Calculated properties

The reaction Bi (adatom) + Si (top layer) → Bi (top layer) + Si (adatom) (incorporation of an adatom) on clean Si(001)-2x1 (2.36 nm² supercell) was studied in RPBE//r2SCAN+rVV10 (remark: not checked against measurements), where its energy change on incorporation (negative if favorable) equals 0.03 eV. The reaction Si (adatom) + Al (top layer) → Si (top layer) + Al (adatom) (incorporation of an adatom) on bare AlN(11-20) surface (1.07 nm² supercell) was studied in RPBE//r2SCAN+rVV10 (remark: not checked against measurements; includes a rearrangement of the surface), where its energy change on incorporation (negative if favorable) equals -0.41 eV. The reaction In (adatom) + Si (top layer) → In (top layer) + Si (adatom) (incorporation of an adatom) on clean silicon (001) 2×1 surface under an equibiaxial in-plane strain of +1.5% (2.44 nm² supercell) was studied in r2SCAN+rVV10 (remark: not checked against measurements; includes a change in the dimers' buckling and spins), where its energy change on incorporation (negative if favorable) equals 0.29 eV. Within HSE06-D3(BJ)//r2SCAN+rVV10, the reaction Mg (adatom) + Ga (top layer) → Mg (top layer) + Ga (adatom) (incorporation of an adatom) on bare GaN(10-10) surface (1.32 nm² supercell) (remark: not checked against measurements) is found to have an energy change on incorporation (negative if favorable) of -1.05 eV. Within rev-vdW-DF2//r2SCAN+rVV10, the reaction Te (adatom) + Si (top layer) → Te (top layer) + Si (adatom) (incorporation of an adatom) on clean silicon (001) 2×1 surface under an equibiaxial in-plane strain of +1.5% (2.44 nm² supercell) (remark: not checked against measurements; includes a change in the dimers' buckling and spins) is found to have an energy change on incorporation (negative if favorable) of 0.50 eV. The reaction Be (adatom) + Al (top layer) → Be (top layer) + Al (adatom) (incorporation of an adatom) on clean AlN(11-20) (1.07 nm² cell) was studied in r2SCAN+rVV10 (remark: not checked against measurements), where its energy change on incorporation (negative if favorable) equals -0.50 eV. Within r2SCAN+rVV10, the reaction Ga (adatom) + In (top layer) → Ga (top layer) + In (adatom) (incorporation of an adatom) on clean InN(10-10) (1.61 nm² cell) (remark: not checked against measurements) is found to have an energy change on incorporation (negative if favorable) of -1.19 eV. Within r2SCAN+rVV10, the reaction C (adatom) + Sb (top layer) → C (top layer) + Sb (adatom) (incorporation of an adatom) on clean antimony-terminated silicon (001) surface, 2×1 (2.36 nm² supercell) (remark: not checked against measurements; a structure isn't fully relaxed; includes a rearrangement of the surface) is found to have an energy change on incorporation (negative if favorable) of -2.18 eV. Within RPBE//r2SCAN+rVV10, the reaction Ge (adatom) + Si (top layer) → Ge (top layer) + Si (adatom) (incorporation of an adatom) on clean silicon (001) 2×1 surface under an equibiaxial in-plane strain of −1.5% (2.29 nm² supercell) (remark: not checked against measurements) is found to have an energy change on incorporation (negative if favorable) of 0.06 eV. Within RPBE//r2SCAN+rVV10, the reaction Sc (adatom) + Ga (top layer) → Sc (top layer) + Ga (adatom) (incorporation of an adatom) on bare GaN(11-20) surface (1.14 nm² supercell) (remark: not checked against measurements; includes a rearrangement of the surface) is found to have an energy change on incorporation (negative if favorable) of -2.08 eV. Within rev-vdW-DF2//r2SCAN+rVV10, the reaction Zn (adatom) + Ga (top layer) → Zn (top layer) + Ga (adatom) (incorporation of an adatom) on bare GaN(10-10) surface (1.32 nm² supercell) (remark: not checked against measurements) is found to have an energy change on incorporation (negative if favorable) of -0.17 eV. Within rev-vdW-DF2//r2SCAN+rVV10, the reaction P (adatom) + Si (top layer) → P (top layer) + Si (adatom) (incorporation of an adatom) on clean Si(001)-2×1, strained by +1.5% in its plane (2.44 nm² cell) (remark: not checked against measurements) is found to have an energy change on incorporation (negative if favorable) of -0.31 eV. The reaction S (adatom) + Ge (top layer) → S (top layer) + Ge (adatom) (incorporation of an adatom) on clean Ge(001)-2×1 (2.56 nm² cell) was studied in r2SCAN+rVV10 (remark: not checked against measurements), where its energy change on incorporation (negative if favorable) equals 0.07 eV. The reaction Pb (adatom) + Si (top layer) → Pb (top layer) + Si (adatom) (incorporation of an adatom) on clean silicon (001) 2×1 surface under an equibiaxial in-plane strain of +1.5% (2.44 nm² supercell) was studied in HSE06-D3(BJ)//r2SCAN+rVV10 (remark: not checked against measurements), where its energy change on incorporation (negative if favorable) equals 0.29 eV. The reaction Pb (adatom) + Ge (top layer) → Pb (top layer) + Ge (adatom) (incorporation of an adatom) on clean Ge(001)-2×1 (2.56 nm² cell) was studied in HSE06-D3(BJ)//r2SCAN+rVV10 (remark: not checked against measurements), where its energy change on incorporation (negative if favorable) equals 0.20 eV. The reaction Al (adatom) + Ga (top layer) → Al (top layer) + Ga (adatom) (incorporation of an adatom) on clean GaN(11-20) (1.14 nm² cell) was studied in r2SCAN+rVV10 (remark: not checked against measurements; includes a rearrangement of the surface), where its energy change on incorporation (negative if favorable) equals -1.74 eV. The reaction Ga (adatom) + As (top layer) → Ga (top layer) + As (adatom) (incorporation of an adatom) on clean arsenic-terminated silicon (001) surface, 2×1 (2.36 nm² supercell) was studied in r2SCAN+rVV10 (remark: not checked against measurements), where its energy change on incorporation (negative if favorable) equals -0.17 eV. The reaction N (adatom) + Si (top layer) → N (top layer) + Si (adatom) (incorporation of an adatom) on clean silicon (001) 2×1 surface under an equibiaxial in-plane strain of −1.5% (2.29 nm² supercell) was studied in RPBE//r2SCAN+rVV10 (remark: not checked against measurements), where its energy change on incorporation (negative if favorable) equals -0.61 eV. Within rev-vdW-DF2//r2SCAN+rVV10, the reaction In (adatom) + Ge (top layer) → In (top layer) + Ge (adatom) (incorporation of an adatom) on clean Si(001)-2×1, with its top layer of Ge (2.36 nm² cell) (remark: not checked against measurements) is found to have an energy change on incorporation (negative if favorable) of 0.58 eV.